compound & space group & case & method & remark & result \\
\hline
clean NbN(100) surface after uptake of 5.2 H atoms/nm² & - & 0.78 nm² cell & r2SCAN+rVV10 & a rebuilt layer, which a real surface needn't reach & work function 3.44 eV; change in work function from the unmodified surface 0.26 eV \\
Al(100) slab, initially bare, with N surface coverage of 0.8 atoms per square nanometre & - & 1.27 nm² cell & RPBE//r2SCAN+rVV10 & a rebuilt layer, which a real surface needn't reach; r2SCAN+rVV10 missed its lab check on level shifts & work function 4.22 eV; change in work function from the unmodified surface -0.02 eV \\
Mo(211) slab, initially bare, with S surface coverage of 16.5 atoms per square nanometre & - & 0.97 nm² cell & rev-vdW-DF2//r2SCAN+rVV10 & a rebuilt layer, which a real surface needn't reach; r2SCAN+rVV10 missed its lab check on level shifts; r2SCAN+rVV10's magnetism here may be an artefact & work function 5.34 eV; change in work function from the unmodified surface 0.99 eV \\
layer of adsorbed NH on the Al/Cu-terminated (001) facet of η2-CuAl (lattice axes ordered b < c < a) & - & 1.23 nm² cell & rev-vdW-DF2 & - & work function for an areal density of 0.8 adsorbates per nm² 3.83 eV; average net Bader charge on each adsorbate at 0.8 nm^-2 -1.45 e \\
Ru2Al3 & I4/mmm & free-standing 0.36 nm thick (101) film, 6 atomic layers, both faces Al-terminated and cut 0.58 Å above the next Al layer & r2SCAN meta-GGA & this method missed its lab check on elements' work functions; partly reconstructed from the ideal cut & work function 3.76 eV \\
copper dialuminide & I4/mcm, No. 140 & self-supporting film (orientation (110), thickness 3.11 nm), 29 atomic layers, both faces Al-terminated and cut 1.35 Å above the next Al layer, with 4.9 H atoms/nm² adsorbed in an ordered layer on the top face & r2SCAN meta-GGA & this method missed its lab check on elements' work functions & WF (avg. of top and bottom faces) 4.37 eV \\
ruthenium monosilicide & Pm-3m, No. 221 & self-supporting film (orientation (110), thickness 2.27 nm), 11 atomic layers & PBEsol on rescaled r2SCAN geometries & this method missed its lab check on elements' work functions & work function 5.03 eV \\
ditantalum silicide & I4/mcm, No. 140 & isolated [001] wire in vacuum, 0.49 nm in diameter,, 6 atoms per repeat, as Ta4Si2 & r2SCAN meta-GGA & this method missed its lab check on elements' work functions; magnetic here, unlike the bulk, perhaps spuriously; counted from a Fermi level inside its gap & work function 4.15 eV \\
hafnium mononitride & Fm-3m, No. 225 & self-supporting film (orientation (111), thickness 0.65 nm), 5 atomic layers, both faces Hf-terminated & RPBE on rescaled r2SCAN geometries & this method missed its lab check on elements' work functions & work function 4.32 eV \\
TaN & P-6m2 & free-standing 1.3 nm thick (0001) film, 9 atomic layers, both faces Ta-terminated, with 6.7 Cl atoms/nm² adsorbed in an ordered layer on the top face & r2SCAN meta-GGA & this method missed its lab check on elements' work functions & WF (avg. of top and bottom faces) 4.62 eV \\
TiSi2 & Fddd & free-standing 0.62 nm thick (010) film, with a the shortest axis and c the longest, 9 atomic layers, both faces Si-terminated and cut 0.72 Å above the next Ti layer, with 4.9 F atoms/nm² adsorbed in an ordered layer on the top face & r2SCAN meta-GGA & this method missed its lab check on elements' work functions & WF (avg. of top and bottom faces) 5.29 eV \\
ditungsten nitride & I4_1/amd, No. 141 & self-supporting film (orientation (101), thickness 1.13 nm), 18 atomic layers, both faces W-terminated and cut 0.94 Å above the next N/W layer & r2SCAN meta-GGA & this method missed its lab check on elements' work functions; magnetic here, unlike the bulk, perhaps spuriously & work function 4.55 eV \\
adlayer of atomic Ni on Ni/Si-terminated NiSi(010) (axes b < a < c) & - & 1.16 nm² cell & rev-vdW-DF2 & the surface itself rearranges; lies above a mixture of thinner and denser layers in rev-vdW-DF2; may be far too high, as forms that rebuild the surface were set aside & work function for an areal density of 13.9 adsorbates per nm² 4.78 eV; average net Bader charge on each adsorbate at 13.9 nm^-2 -0.21 e \\
zirconium disilicide & Cmcm, No. 63 & self-supporting film (orientation (010), thickness 2.48 nm), 16 atomic layers, both faces Si-terminated and cut 2.14 Å above the next Zr layer & RPBE on rescaled r2SCAN geometries & this method missed its lab check on elements' work functions & work function 5.18 eV \\
Al/Ru-terminated RuAl(110) with an adlayer of Ru atoms & - & 1.01 nm² cell & rev-vdW-DF2 & lies above a mixture of thinner and denser layers in rev-vdW-DF2; the program warned about an electronic state & work function for an areal density of 5.9 adsorbates per nm² 4.75 eV; average net Bader charge on each adsorbate at 5.9 nm^-2 -0.29 e; work function for an areal density of 7.9 adsorbates per nm² 5.00 eV; average net Bader charge on each adsorbate at 7.9 nm^-2 -0.31 e \\
Au(100) slab, initially bare, with S surface coverage of 11.9 atoms per square nanometre & - & 1.34 nm² cell & RPBE//r2SCAN+rVV10 & a rebuilt layer, which a real surface needn't reach; r2SCAN+rVV10 missed its lab check on level shifts & work function 5.67 eV; change in work function from the unmodified surface 0.82 eV \\